DFT (PBEsol) gives tetragonal Pt$_2$Pd$_3$ (I4/mmm) a calculated band-gap energy of 0.00 eV.

GLLB-SC gives Al2SSe2 (I41md) (at 4 GPa) a calculated band-gap energy of 3.95 eV.